Simulation summary

Bi2 Cl8 Hg3 S2 (space group No. 12), p-type transport by HSE06+SOC -> Seebeck coefficient (1e+18 cm⁻³ doping, 600 K) 717 μV/K, Seebeck coefficient (1e+19 cm⁻³ doping, 600 K) 518 μV/K, Seebeck coefficient (1e+20 cm⁻³ doping, 600 K) 320 μV/K, Seebeck coefficient (1e+21 cm⁻³ doping, 600 K) 120 μV/K
Co2 F8 Ge1 (space group No. 2) by r2SCAN+U and HSE06 -> maximum polar-mode LO frequency ω$_{LO}$ 690 cm-1
cadmium silicon phosphide chalcopyrite, at T = 600 K by DFT-r2SCAN -> phonon thermal conductivity (κ$_{ph}$) 5.5 W m-1 K-1, lattice thermal conductivity without isotope scattering 5.6 W m-1 K-1, lattice thermal conductivity at a crystallite size of 100 nm 2.4 W m-1 K-1, lattice contribution to the thermal diffusivity 2.9 mm²/s, C$_V$/V 1.87 MJ/(m³ K), heat-capacity-weighted anharmonic linewidth (% of frequency) 1.8
La2Mo2O9 (space group P1), electrons by r2SCAN+SOC (remark: The electrons are so heavy that they may hop rather than move in bands, which the calculation assumes) -> (S²σ/τ)_max at room temperature 6.2 ×10¹⁰ W/(m K² s), (S²σ/τ)_max at T = 600 K 6.4 ×10¹⁰ W/(m K² s), (S²σ/τ)_max at T = 900 K 5.9 ×10¹⁰ W/(m K² s)
Ca2Ta2O7 (space group C2/m), at 300 K by DFT-r2SCAN -> median mean free path of heat carriers 44 nm, median group speed of heat-conducting phonon modes 2.7 km/s, median τ of heat-carrying phonons 15 ps
Pt2CuIn (space group P4/mmm) by PBEsol+SOC -> phonon energy ħω below which 50% of the resistivity ρ(77 K) arises 11 meV
C$_7$H$_7$NO$_6$Zn (space group No. 15) by r2SCAN+rVV10 -> root-mean-square displacement of oxygen atoms along a at 298 K 0.128 Å, root mean square displacement (RMSD) of O along the crystallographic b axis at 298 K 0.120 Å, rms thermal displacement of O atoms parallel to c at 298 K 0.174 Å
Rh1 Sn2 (space group No. 64) by DFT-r2SCAN -> 1D u$_{rms}$(Rh) at 0 K 0.037 Å, 1D u$_{rms}$(Sn) at 0 K 0.036 Å
Ga1 In1 Se2 Te2 Zn1 (space group No. 5), p-type transport by HSE06+SOC -> Seebeck coefficient (1e+18 cm⁻³ doping, 900 K) 604 μV/K, Seebeck coefficient (1e+19 cm⁻³ doping, 900 K) 409 μV/K, Seebeck coefficient (1e+20 cm⁻³ doping, 900 K) 233 μV/K, Seebeck coefficient (1e+21 cm⁻³ doping, 900 K) 116 μV/K
BeSnP2 (space group I-42d) by HSE06+SOC -> electrical conductivity per relaxation time σ/τ of the undoped material at 900 K 0.00043 ×10¹⁸ per Ω m s
Ge1 Se1 Te1 (space group No. 71), p-type transport by r2SCAN+SOC (remark: The undoped crystal's own electrons and holes change the coefficient by 10 μV/K or more up to 10²¹ per cm³ at 300 K, up to 10²¹ at 600 K and up to 10²¹ at 900 K, and the second set's often at heavier doping and lower temperature too. Those values hang on the overlap, and on giving electrons and holes the same relaxation time. r2SCAN can close a real gap) -> Seebeck coefficient (1e+18 cm⁻³ doping, 600 K) 6 μV/K, Seebeck coefficient (1e+19 cm⁻³ doping, 600 K) 6 μV/K, Seebeck coefficient (1e+20 cm⁻³ doping, 600 K) 9 μV/K, Seebeck coefficient (1e+21 cm⁻³ doping, 600 K) 22 μV/K
GaAlN2 (space group P3m1), holes by r2SCAN+SOC -> Seebeck coefficient (1e+18 cm⁻³ doping, 300 K) 624 μV/K, Seebeck coefficient (1e+19 cm⁻³ doping, 300 K) 426 μV/K, Seebeck coefficient (1e+20 cm⁻³ doping, 300 K) 235 μV/K, Seebeck coefficient (1e+21 cm⁻³ doping, 300 K) 92 μV/K